Computed values

crystal  symmetry  case  method  remark  result
the gas-phase ligand exchange Sn(C2H5)(CH3)3 + Zn(C2H5)2 → Sn(C2H5)2(CH3)2 + Zn(C2H5)(CH3)  -  -  CCSD(T)//ωB97X-D3(BJ)  not checked against measurements  ΔH of reaction at 298 K -8.6 kJ mol⁻¹
[Pb(CH2N5)(OH)(H2O)3]⁰(aq)  -  roughly square pyramidal, singlet, ligand bound by 1 ring N; ligand, in any protonation state: 5-aminotetrazolate  B3LYP-D4/C-PCM with no outer waters  -  oxygen–hydrogen bond length for the most positive hydrogen 0.970 Å; ZPE 355.5 kJ mol⁻¹; CN of Pb 5
BiSbTe3  P2/m, no. 10  Pd substitutional on Sb (Pd_Sb), ordered alloy  r²SCAN+rVV10 with HSE06 band edges  an unsure finite-size correction; spin-orbit coupling matters here, and is left out; less sure for a partly filled d or f shell; a charge may not be stable; this method missed its lab check  (-1/-3) charge transition level above the VBM 0.47 eV; (-1/-3) charge transition level below the CBM 0.14 eV
reaction Al(acac)Cl2* → Al(acac)Cl* + Cl* on Al-terminated Ni2Al3(10-11)  -  acac: acetylacetonate  RPBE//rev-vdW-DF2  this method puts whole depositions too far uphill  surface reaction energy ΔE, each adsorbate in its own cell -0.45 eV
β-Si3N4(10-10) with 4.5 NH2 and 4.5 NH per nm²  -  band of the antisymmetric Si-N stretch of NH bonded to two Si (one mode per cell) at the reacting site after the step N-H* + SiMe3(NMe2) → N-SiMe3* + HNMe2, 1.3 nm² cell  r²SCAN+rVV10  such values missed their lab check in r2SCAN+rVV10; the product may have lower forms  harmonic wavenumber 953 cm⁻¹; harmonic frequency with H replaced by D 835 cm⁻¹
amorphous GaZnO_x (Ga/Zn = 1/2)  -  H atom (neighbours Zn at 1.60 Å (which has 3 O), Zn at 1.76 Å (4 O); nearest O at 2.47 and 2.49 Å) at an O vacancy holding one H (charge -1; as H on metal; the missing O was bonded to 1 Ga and 2 Zn; nearest metals Zn at 1.3 Å, Zn at 2.0 Å, Ga at 2.7 Å, Ga at 3.2 Å and Ga at 3.4 Å)  LAK on r²SCAN geometries  such values missed their lab check, which had only other elements; a learned potential made the glass; metals trap two of the electrons, and in HSE06 such forms are almost never as stable as charge +1  C_Q (e²qQ/h) of ²H 0.052 MHz; quadrupole asymmetry parameter η 0.86
activated complex through which TiBr4 and Ga(CH3)3 exchange ligands in the gas phase to form Ti(CH3)Br3 and Ga(CH3)2Br  -  step 2 of 2 on the singlet surface  ωB97X-D3(BJ)  -  Ga–Br distance (bond formed in the reaction) 2.39 Å; MBO(Ga–Br) for the bond formed during the reaction 0.71
H3PO4-mediated Y–O bond scission in the Y2O3 model cluster YCl2(H2O)-OY(OH)2(H2O) in water  -  3 added explicit waters, c(etchant) = 1 mol/L, via initial addition of the new group to the metal  ωB97M-V/C-PCM//B3LYP-D4  this method missed its lab check; includes the metal's uptake of water; the metal may hold too few waters; forms with a further bridge, which can be much lower, were left out  Gibbs free energy of the third intermediate (bond intact, new non-water ligand on the metal) relative to the separated reactants at 25 °C -186.6 kJ mol⁻¹; free energy of the Y–O bond-breaking transition state TS4 relative to the isolated reactants at 25 °C -193.0 kJ mol⁻¹
amorphous indium gallium zinc oxide with an atomic ratio of In:Ga:Zn = 3:1:2  -  Ga atom (bonded to 4 O; 3.06 Å from the defect) at interstitial H (charge +1; as a hydroxyl; nearest metals Zn at 2.3 Å, Zn at 2.5 Å, Zn at 2.8 Å, Ga at 3.1 Å and Zn at 3.1 Å)  DFT (r2SCAN)  such values missed their lab check; a learned potential made the glass  nuclear quadrupole coupling constant C_Q of ⁷¹Ga 17.5 MHz; quadrupole asymmetry parameter η 0.61
alpha-quartz silica  -  H–C defect pair (H_i–C_Si), M_tot = 1 μ_B at q = 0, M_tot = 0 μ_B at q = -1, metastable state at q = 0  hybrid DFT (HSE06)  one charge is never the lowest (negative U)  configuration coordinate displacement ΔQ for the 0/-1 transition 2.40 amu^½ Å; maximum atomic displacement between charge states 0 and -1 0.51 Å
alpha-alumina  R-3c, no. 167  Mn substitutional on Al (Mn_Al), total magnetization (μB): 3 for q = +1, 4 for q = 0  DFT (r2SCAN)  this method missed its lab check  (+1/0) charge transition level above the VBM 2.48 eV; donor ionization energy (+1/0) 4.67 eV
the second intermediate in the aqueous cleavage of the Si-N bond of SiF3-N(SiH3)2 (a cluster model of silicon nitride) by water  -  2 further explicit waters, in pure water, associative path; at this point: adduct  B3LYP-D4/C-PCM  -  distance between the central Si and the leaving N 1.779 Å
aqueous reaction H3PO4 + H8O7Si5 (SMILES O[Si]12O[SiH2]O[SiH](O[SiH2]O1)O[SiH2]O2) → H2O + H9O10PSi5 (SMILES O=P(O)(O)O[Si]12O[SiH2]O[SiH](O[SiH2]O1)O[SiH2]O2)  -  1 M undissociated species in pure water, implicit solvent only  LC-ωPBE-D3(BJ)/SMD//B3LYP-D4  checked against only a few measurements  free energy of reaction ΔG_r (T = 25 °C) 12.6 kJ mol⁻¹
amorphous indium gallium zinc oxide with an atomic ratio of In:Ga:Zn = 1:1:4  -  Zn atom (bonded to 4 O; 2.55 Å from the defect) at interstitial H (charge -1; as H on metal; nearest metals Zn at 1.8 Å, Ga at 1.8 Å, Zn at 2.2 Å, Zn at 2.5 Å and Zn at 2.7 Å)  HSE06 on r²SCAN geometries  such values missed their lab check; a learned potential made the glass; usually not the lowest form at this charge; the sign means little, as η is near 1  ⁶⁷Zn NMR quadrupolar coupling parameter C_Q -25.2 MHz
ferroelectric orthorhombic hafnium oxide  -  La–C defect pair (La_Hf–C_O), defect charge 0, S = 1/2, O position (4 × Hf, d_avg = 2.18 Å), ~C1 point symmetry  hybrid DFT (HSE06)  the electron may be partly the host's own  sum of C atomic spin populations 0.60 electrons; sum of Hf atomic spin populations 0.10 electrons; sum of La atomic spin populations 0.02 electrons; sum of O atomic spin populations 0.28 electrons
monoclinic cobalt monogermanide  -  -  r²SCAN + Boltzmann transport  this method missed its lab check  electron MFP at 295 K from the ρλ product and phonon-limited resistivity (ρλ/ρ), xx, along a 6.49 nm; λ_yy (ρλ/ρ_ph) at 295 K, along b 9.81 nm; zz component of the electron MFP at 295 K from the ρλ product over the phonon-limited resistivity 5.12 nm; ⟨λ⟩_xx at 295 K, current-weighted, along the a axis 7.60 nm; electron MFP weighted by current contribution, yy component along b, T = 295 K 11.0 nm; current-weighted electron mean free path at 295 K, zz 5.95 nm
borophosphosilicate glass with three B and two P to 14 Si (modelled as Si28B6P4O75)  -  reaction Si-O + HCl → Si-Cl + H-O of one molecule with one Si-O bond, at one 1.61 Å bond picked as typical, with the attacked Si bonded to 4 O, and the leaving O to 2 Si at an angle of 147° to the bond  r²SCAN on r²SCAN+rVV10 geometries  not checked against measurements; the glass is a bond-switching model  E(pre-reaction complex) − E(empty glass) − E(free molecule) -0.14 eV
a-Si4O5N2  -  reaction Si-N + HBr → Si-Br + H-N of one molecule with one Si-N bond, first-order saddle point, one 1.73 Å bond chosen as representative, attacked Si (3 O, 1 N), leaving N (3 Si, at 111° and 117° to the bond)  r²SCAN+rVV10  a learned potential made the glass; the highest of 2 saddles; the attacked bond doesn't fully break  imaginary vibrational frequency with the remaining glass atoms frozen 1107 cm⁻¹; distance between the attacked Si and the leaving N 1.80 Å; internuclear distance r between the attacked silicon and the bromine of the attacking molecule 3.44 Å; distance of the transferred hydrogen atom from the molecule's bromine atom 1.83 Å; leaving N–transferred H separation 1.35 Å
RhF6 adsorbed on Si-terminated MnP-type RhSi(011) (axes b < a < c) precovered with 7.6 I per nm²  -  1.58 nm² cell  rev-vdW-DF2  the layer rearranges into a higher form than its reference, and a lower one may exist  sum of net atomic Bader charges over the adsorbate -2.36 e; ΔWF on adsorption 1.00 eV; wavenumber of the stiffest harmonic adsorbate mode 592 cm⁻¹
Au(100) slab, initially bare, with F surface coverage of 5.9 atoms per square nanometre  -  reaction 1/2 F2(g) → F(surface), lateral cell area of 1.34 nm²  r²SCAN+rVV10  this method missed its lab check  mean reaction energy between zero coverage and this coverage -2.12 eV; average ΔE of reaction over the coverage range from 3.0 per nm² to the present coverage -1.98 eV
the gas-phase dissociative ionization e⁻ + ScCl2(NEt2) → ScCl2 + NEt2⁺ (rearranged) + 2 e⁻  -  -  ωB97M-V//ωB97X-D3(BJ)  not checked against measurements; unsure, as CCSD(T) disagrees  thermochemical reaction threshold ΔE(0 K) 8.90 eV
Zr-substituted wurtzite Al0.75Sc0.25N (cation-site fraction 6.25%) with compensating cation vacancies (cation-site fraction 2.08%)  -  (0001) film, equibiaxial strain +1%, one SQS realization (Al32Sc12Zr3N48), lowest unconstrained path found for polarization switching in 48 f.u.  r²SCAN+rVV10  not checked against measurements  switching barrier E_b 46.5 meV per formula unit
H at an interstitial site in amorphous In-Ti oxide (In:Ti = 5:1 at. ratio)  -  155-atom cell, configuration 1, Fermi energy at the conduction band edge, ½H2 reference  DD-PBE0  a learned potential made the glass; not checked against measurements  defect formation energy at the lowest-energy site, q = +1 -1.02 eV; formation energy at the energetically preferred site for net charge -1, taking only the hydride form for the -1 state 0.19 eV
W-terminated WC(0001) slab, bare  -  etch step CHF3(g) → CHF2 (on 3 W) + F (on 3 W) (CHF3 breaking its C-F bond), lateral cell area of 0.88 nm²  transition-state theory on RPBE//r²SCAN+rVV10  not checked against measurements  log10 of the pseudo-first-order rate constant in s⁻¹ per free site, from the gas at 1 Torr and 25 °C -23.3; log10 of the pseudo-first-order rate constant in s⁻¹ per free site, from the gas at 1 Torr and 250 °C -12.0; log10 of the pseudo-first-order rate constant in s⁻¹ per free site, from the gas at 1 Torr and 600 °C -5.7